Simulation summary

cubic MoF6 in Im-3m, no. 229 was studied in r²SCAN+rVV10 (remark: doubtful), where its orientationally averaged effective hole mass (harmonic average) equals 7.641 m₀.